{"compound": "K2MgCl4", "space_group": "I4/mmm", "system": "holes", "method": "HSE06 + SOC", "Seebeck coefficient α for a doping density of 1e+18/cm³ at 600 K [μV K⁻¹]": 790, "Seebeck coefficient α for a doping density of 1e+19/cm³ at 600 K [μV K⁻¹]": 592, "Seebeck coefficient α for a doping density of 1e+20/cm³ at 600 K [μV K⁻¹]": 395, "Seebeck coefficient α for a doping density of 1e+21/cm³ at 600 K [μV K⁻¹]": 208}
{"compound": "LaF3", "space_group": "P6_3/mmc, no. 194", "system": "conduction-band electrons", "method": "HSE06 + SOC", "remark": "The electrons are so heavy that they may hop rather than move in bands, which the calculation assumes", "Seebeck coefficient α for a doping density of 1e+18/cm³ at 900 K [μV K⁻¹]": -919}
{"compound": "BaAl4Sb2O12", "space_group": "I4/m, no. 87", "system": "temperature: 300 K", "method": "r²SCAN", "grain-interior phonon thermal conductivity parallel to a at 100 nm grain size [W/mK]": 4.4, "b-axis κ_ph within one 100 nm crystallite [W/mK]": 4.4, "c-axis κ_ph within one 100 nm crystallite [W/mK]": 6.6}
{"compound": "ordered In0.5Al0.5Sb", "space_group": "P-4m2, no. 115", "system": "conduction-band electrons", "method": "HSE06 + SOC", "Seebeck coefficient α for a doping density of 1e+18/cm³ at room temperature [μV K⁻¹]": -302, "Seebeck coefficient α for a doping density of 1e+19/cm³ at room temperature [μV K⁻¹]": -154, "Seebeck coefficient α for a doping density of 1e+20/cm³ at room temperature [μV K⁻¹]": -73, "Seebeck coefficient α for a doping density of 1e+21/cm³ at room temperature [μV K⁻¹]": -36}
{"compound": "WSeS", "space_group": "P-3m1, no. 164", "method": "r2SCAN and r2SCAN+rVV10", "low-frequency dielectric constant": 11.4}
{"compound": "CaAs2O6", "space_group": "P-31m, no. 162", "system": "conduction-band electrons", "method": "r2SCAN + SOC", "Seebeck coefficient α for a doping density of 1e+18/cm³ at 600 K [μV K⁻¹]": -492, "Seebeck coefficient α for a doping density of 1e+19/cm³ at 600 K [μV K⁻¹]": -297, "Seebeck coefficient α for a doping density of 1e+20/cm³ at 600 K [μV K⁻¹]": -124}
{"compound": "La2GaAlO6", "space_group": "C2/m", "method": "r²SCAN", "clamped-ion dielectric permittivity ε(∞)": 4.48, "ionic contribution to the dielectric constant": 22.4, "refractive index n": 2.12, "birefringence": 0.037, "sub-bandgap reflectance": 0.129, "electronic polarisability [Å³ per formula unit]": 14.6}
{"compound": "Ca2Ti3O8", "space_group": "C2/m", "method": "r²SCAN", "frequency of the strongest IR mode [cm-1]": 194, "infrared intensity I_IR of the strongest IR-active phonon [km/mol]": 2948, "combined IR intensity of all vibrational modes [km/mol]": 16832, "largest ω_LO among the polar modes [cm-1]": 756}
{"compound": "spinel CdSc2Se4", "method": "r2SCAN+rVV10", "lattice vibrational free energy at 50 K [meV per atom]": 28, "lattice vibrational free energy at 100 K [meV per atom]": 23, "lattice vibrational free energy at 200 K [meV per atom]": 2, "lattice vibrational free energy at 298 K [meV per atom]": -31, "lattice vibrational free energy at 600 K [meV per atom]": -174, "lattice vibrational free energy at 1000 K [meV per atom]": -423}
{"compound": "Sr3MgGe2", "space_group": "Ibam", "method": "r²SCAN", "square root of the per-axis mean-square displacement (MSD) of Sr at 0 K [Å]": 0.049, "square root of the per-axis mean-square displacement (MSD) of Mg at 0 K [Å]": 0.063, "square root of the per-axis mean-square displacement (MSD) of Ge at 0 K [Å]": 0.047}
{"compound": "Ba2AuN2", "space_group": "C2/c, no. 15", "method": "r²SCAN", "square root of the per-axis mean-square displacement (MSD) of Ba at 0 K [Å]": 0.041, "square root of the per-axis mean-square displacement (MSD) of Au at 0 K [Å]": 0.047, "square root of the per-axis mean-square displacement (MSD) of N at 0 K [Å]": 0.065}
{"compound": "ordered Mg0.5Zn0.5S", "space_group": "R3m, no. 160", "system": "holes", "method": "HSE06 + SOC", "Seebeck coefficient α for a doping density of 1e+18/cm³ at 600 K [μV K⁻¹]": 711, "Seebeck coefficient α for a doping density of 1e+19/cm³ at 600 K [μV K⁻¹]": 513, "Seebeck coefficient α for a doping density of 1e+20/cm³ at 600 K [μV K⁻¹]": 319, "Seebeck coefficient α for a doping density of 1e+21/cm³ at 600 K [μV K⁻¹]": 148}
{"compound": "tetragonal PdO", "space_group": "P42/mmc", "method": "r2SCAN + SOC", "remark": "The undoped crystal's own electrons and holes change the coefficient by 10 μV/K or more up to 10²¹ per cm³ at 300 K, up to 10²¹ at 600 K and up to 10²¹ at 900 K, and the second set's often at heavier doping and lower temperature too. Those values hang on the overlap, and on giving electrons and holes the same relaxation time. r2SCAN can close a real gap", "intrinsic carrier density at room temperature [cm⁻³]": 3.7e+20, "intrinsic carrier density at 600 K [cm⁻³]": 6.1e+20, "intrinsic carrier density at 900 K [cm⁻³]": 8.9e+20}
{"compound": "double half-Heusler Ti2Ni2InSb", "system": "holes", "method": "r2SCAN + SOC", "remark": "The undoped crystal's own electrons and holes change the coefficient by 10 μV/K or more up to 10¹⁹ per cm³ at 600 K and up to 10²⁰ at 900 K, and the second set's often at heavier doping and lower temperature too. Those values, of which some even have their sign reversed, hang on the gap, and on giving electrons and holes the same relaxation time. HSE06 gives these bands a gap of 0.60 eV", "Seebeck coefficient α for a doping density of 1e+18/cm³ at 900 K [μV K⁻¹]": -124, "Seebeck coefficient α for a doping density of 1e+19/cm³ at 900 K [μV K⁻¹]": -65, "Seebeck coefficient α for a doping density of 1e+20/cm³ at 900 K [μV K⁻¹]": 286, "Seebeck coefficient α for a doping density of 1e+21/cm³ at 900 K [μV K⁻¹]": 211}
{"compound": "ordered MoTe0.5Se1.5", "space_group": "P-6m2, no. 187", "system": "temperature: 600 K", "method": "r2SCAN+rVV10", "a-axis lattice thermal conductivity [W/mK]": 19, "lattice thermal conductivity along [010] [W/mK]": 19, "c-axis lattice thermal conductivity [W/mK]": 0.61}
{"compound": "orthorhombic MnAl6", "method": "r²SCAN", "elastic compliance S11 at 0 K [1/TPa]": 4.83, "elastic compliance S22 at 0 K [1/TPa]": 6.58, "elastic compliance S33 at 0 K [1/TPa]": 8.24, "elastic compliance S12 at 0 K [1/TPa]": -0.34, "elastic compliance S13 at 0 K [1/TPa]": -1.12, "elastic compliance S23 at 0 K [1/TPa]": -2.65}